Nb7B4C4 in Immm, (001) surface / r2SCAN (remark: on (001), O next to Nb, H to C and Nb) / energy barrier for H2O dissociation from the molecularly adsorbed state (r²SCAN): 0.67 eV / dissociative adsorption barrier of gas-phase H2O (r2SCAN): 0.08 eV / DFT-r2SCAN transition-state energy for bond cleavage in H2O: 0.081 eV
MgAgAs-type YAuPb, elements: metals / LDA / ΔE for the lowest-energy site swap of two unlike atoms: 2.55 eV
RuRh36Sn23 in R3, nonmagnetic calculation / r2SCAN / theoretical density: 10.21 g/cm3 / atomization energy per atom: 4.91 eV/atom / N(E_F): 0.60 per eV per atom
AcTiGe3 in P63/mmc, (11-20) surface / r2SCAN / surface energy γ: 1.2 J m⁻²